Formula; Symmetry; Method; Remark; Formation energy [eV per atom]
IrRu2; P-6m2; RPA@PBEsol; doubtful: it includes the strain energy of another functional's geometry; -0.05
ScPt2Zn; I4/mmm; DFT-LDA; -; -1.04
Hg2SeTe3Zn2; P-4m2; DFT (PBEsol); -; -0.30
CdNaPSe4; I-4; DFT-LDA; -; -0.38